According to DFT-PBEsol, HfZr2C3 (No. 71) has a Hf–neighbour distance averaged over the 6 closest atoms of 2.316 Å.
At the DFT-PBEsol level, HfTi2C3 (Immm) shows a Hf–neighbour distance averaged over the 6 closest atoms of 2.235 Å.
According to DFT-PBE, HfZrTa2Nb2N6 (Cm) has a Hf–neighbour distance averaged over the 6 closest atoms of 2.241 Å and a Zr–neighbour distance averaged over the 6 closest atoms of 2.272 Å.
According to DFT-PBE, HfZr2CN2 (Cmcm) has a Hf–neighbour distance averaged over the 6 closest atoms of 2.295 Å.